Calculated properties

1. vacancy-compensated La-doped HfO2 in the antipolar Pbca structure, 6.25% La on cation sites, 1.56% V_O on O sites, epitaxially strained to the (001) plane of the polar phase at +3% biaxial strain, in its own lowest-energy orientation, single Hf30La2O63 SQS: r2SCAN+rVV10 average Bader charge of La 2.15 e, average Bader charge of Hf 2.73 e, average Bader charge of O -1.37 e
2. polar o-HfO2 (Pca21) with 12.5% La on the cation sublattice, 3.12% compensating vacancies on the O sublattice and sequential dopant filling of neighboring cation planes normal to the a axis, Hf28La4O62 cell at its equilibrium lattice parameters: r2SCAN+rVV10 average Bader charge of La 2.14 e, average Bader charge of Hf 2.72 e, average Bader charge of O -1.37 e
3. polar orthorhombic (Pca21) ZrO2 with La on 12.5% of the cation sites and W on 6.25% of the cation sites, stress-free, one quasi-random Zr26La4W2O64 cell: r2SCAN+rVV10 average Bader charge of La 2.16 e, average Bader charge of Zr 2.68 e, average Bader charge of W 3.10 e, average Bader charge of O -1.32 e
4. Pca2₁ HfO2 with La on 6.25% and Ta on 6.25% of the cation sites, epitaxially strained to the (001) plane of the polar phase at +2% biaxial strain, in its own lowest-energy orientation, single Hf28La2Ta2O64 SQS: r2SCAN+rVV10 average Bader charge of La 2.15 e, average Bader charge of Hf 2.73 e, average Bader charge of Ta 3.03 e, average Bader charge of O -1.36 e